Calculated properties

LaGa2Sb [P4/mmm]
functional: DFT (PBEsol)
mean density of states in a window of roughly ±0.2 eV centred on EF: 0.405 states/eV per atom
shear modulus (VRH average): 40.60 GPa
Young's modulus (Voigt–Reuss–Hill average): 100.8 GPa
elastic stiffness coefficient c11: 112.7 GPa
elastic stiffness coefficient c12: 53.68 GPa
elastic stiffness coefficient c13: 38.77 GPa

ordered PbSi0.5Ge1.5 [Cm]
functional: DFT-LDA
remark: without LO-TO splitting
maximum zone-center phonon frequency (no LO-TO splitting): 371 1/cm

CeTeCl [P4/nmm]
functional: PBEsol+U
net magnetic moment μ: 0.3 Bohr magnetons per atom

Na3LiSr2O4 [Cm], biaxially strained by -1% in the (100) plane
functional: TASK
calculated band gap: 5.4 eV

Ca3Ta2O8 [C2/m]
functional: r2SCAN meta-GGA
remark: doubtful: two programs disagree under PBEsol
average volume per atom: 15 Å³ per atom

PdAg7 [Fm-3m]
functional: TPSS
average volume per atom: 17 Å³ per atom

K2LiYI6 [Fm-3m]
functional: r2SCAN meta-GGA
calculated direct gap Eg,dir: 3.420 eV

GaAsO4 [I-4]
functional: r2SCAN meta-GGA
softest optical mode frequency at q = 0 (negative if unstable): 137.6 1/cm

ordered Cs0.5Rb0.5Te [Pmc2_1], biaxially strained by +1% in the (001) plane
functional: r2SCAN meta-GGA
calculated direct gap Eg,dir: 1.390 eV

Y2Se3 [C2/m], +3% biaxial strain in the (001) plane, other dimensions held
functional: mBJ
calculated direct gap Eg,dir: 2.325 eV

La3FeBi [R3m]
functional: DFT (PBEsol)
average volume per atom: 28 Å³ per atom

La2ScCu [P4mm]
functional: DFT-LDA
formation energy per atom: 0.0 eV/atom

BaZn2AlGe [Fmm2]
functional: r2SCAN meta-GGA
mean density of states in a window of roughly ±0.4 eV centred on EF: 0.304 states/eV per atom

InAl7N5AsP2 [Pm]
functional: DFT (PBEsol)
bulk modulus K: 120 GPa

LiSrCuF6 [P312], uniaxial strain ε = +2.25% along [1-100]
functional: HSE06 hybrid DFT
avg. transverse strain εT: -0.742 %

PbTiO3 [R3m]
functional: HSE12s
calculated band gap: 3.5 eV

BeMgCd2Te4 [P-42m], biaxially strained by +0.8% in the (001) plane
functional: r2SCAN meta-GGA
a-axis lattice constant: 6.374 Å
c-axis lattice parameter: 6.209 Å
crystallographic density Dx: 5.059 g/cm3
mean nearest-neighbour distance: 2.623 Å
smallest first-neighbour distance of tellurium: 2.503 Å
longest Te–neighbour distance in the first coordination sphere: 2.835 Å

ordered Mg0.75Hg0.25O [P3m1]
functional: vdW-DF3-opt1
remark: doubtful: the gap is so narrow that the bands may be inverted
hole conductivity effective mass (directional harmonic mean): 0.681 m_0

MgCd2HgS4 [I-42m], biaxially strained by -0.5% in the (001) plane
functional: HSE06 hybrid DFT
calculated direct gap Eg,dir: 2.200 eV

MgVO2 [C2/m], uniaxial strain ε = -1% along [100]
functional: LC-ωPBE
average volume per atom: 10 Å³ per atom

HfTiSn2C4 [P3m1]
functional: PET-MAD-S 1.6+D3(BJ) (machine-learned potential)
shear modulus (VRH average): 61.35 GPa
Young's modulus (Voigt–Reuss–Hill average): 162.3 GPa
elastic stiffness coefficient c11: 259.8 GPa
elastic stiffness coefficient c12: 119.3 GPa
elastic stiffness coefficient c13: 91.08 GPa
elastic stiffness coefficient c33: 251.1 GPa

CsSrCO3F [P-6m2], biaxially strained by +0.75% in the (11-20) plane
functional: r2SCAN meta-GGA
average volume per atom: 18 Å³ per atom

GaPOS3 [P1]
functional: DFT (PBEsol)
Debye temperature ΘD from the average sound velocity: 304.3 K

H6O2ICl [R3m]
functional: sX-LDA
electron band mass: 0.35 m_0

Ga2Al3As4Sb [R3m]
functional: PET-OMat-S (machine-learned potential)
shear modulus (VRH average): 35.31 GPa
Young's modulus (Voigt–Reuss–Hill average): 88.23 GPa
elastic stiffness coefficient c11: 109.6 GPa
elastic stiffness coefficient c12: 34.19 GPa
elastic stiffness coefficient c13: 29.65 GPa
elastic stiffness coefficient c33: 122.4 GPa

Al3P2As [Imm2], biaxially strained by +1.5% in the (100) plane
functional: DFT (PBEsol)
strain energy per atom: 4.850 meV per atom
⟨σ∥⟩ (tension positive): 2.434 GPa

NaMgAs [P-6m2]
functional: mBEEF
formation energy per atom: -0.5 eV/atom

ordered Ga0.2Al0.8P [R3m]
functional: AM05
remark: doubtful: it includes the strain energy of another functional's geometry
formation energy per atom: -0.5 eV/atom

SnSeTe [P-3m1]
functional: rVV10
mean density of states in a window of roughly ±0.2 eV centred on EF: 0.664 states/eV per atom

monoclinic Cu2SnS3, under uniaxial strain of +1% in the [001] direction, other dimensions fixed
functional: r2SCAN meta-GGA
softest optical mode frequency at q = 0 (negative if unstable): 58.57 1/cm

KCa2InCl6 [R3]
functional: MACE-MPA-0 (machine-learned potential)
average volume per atom: 31 Å³ per atom

Ta4ZnAlN2 [P-6m2]
functional: HSEsol
calculated band gap: 0.0 eV